Compound; System; Functional; Remark; Energy of the segregated solute minus that of the solute at an interstitial site in bulk WSi2 [eV]
interstitial H at the (103)[010] symmetric tilt grain boundary in C11b WSi2; most stable interstitial site, one solute atom per 1.00 nm²; r2SCAN; not checked against measurements; -0.13